DFT results

Task: estimate the r2SCAN+rVV10 result for F-43m CuI(110) on P-4m2 InGaAs2(100) [zincblende (110)] (remark: not checked against measurements).
Answer: valence offset (film less substrate) 0.22 eV and conduction offset (film less substrate) 1.52 eV

Q: What does r²SCAN give for an interstitial oxygen impurity at the film-substrate interface of Si₀.₅Ge₀.₅ on Si(110) (at a coverage of 0.6 × 10¹⁴ atoms cm⁻²) (remark: the alloy is an ordered stand-in)?
A: The segregation energy (from the interior of Si) is -0.20 eV, the segregation energy (from the interior of Si0.5Ge0.5) is 0.02 eV and the shift of the band offsets (Si0.5Ge0.5 less Si) is 0.00 eV.